- hexagonal SnSSe [P63mc, no. 186], substitutional As impurity at the Se site, +0.75% biaxial strain in the (0001) plane (indexed on the ordered cell), 1 in 8: HSE06+D3(BJ) (remark: doubtful) total spin moment ms of the cell 1 Bohr magnetons
- monoclinic NbWSe3S [Cm, no. 8]: PBE+D3(BJ) mean atomic volume 19.7 Å^3/atom
- tetragonal Sr2TiRuO6 [I4/m, no. 87], neutral antisite Ti on the Sr sublattice, 30-atom supercell, referenced to the pure elements: DFT-PBE formation enthalpy 1.31 eV
- rhombohedral SnSi4C3Ge2 [R3m, no. 160]: DFT-PBE near-Fermi-level density of states (DOS, window half-width ≈ 0.2 eV) 0.127 states/eV per atom
- TeO2, (001)-oriented slab, approximately 9 Å thick, with Se on the outermost Te sites: HSE06@PBE computed smallest direct gap 4.019 eV
- monoclinic W3MoS4TeSe3 [Pm, no. 6]: GW (G0W0@PBE) computed band-gap energy 1.09 eV
- orthorhombic Hf2ZrTaSi8 [C222, no. 21]: WC (remark: doubtful: it includes the strain energy of another functional's geometry) mixing enthalpy with respect to F222 HfZrSi4 and F222 HfTaSi4 -2.682 meV per atom
- cubic Ti3Sb, substitutional Bi impurity at the Sb site, 1 of 8 replaced: PET-MAD-S 1.6 (machine-learned potential) substitution energy 0.88 eV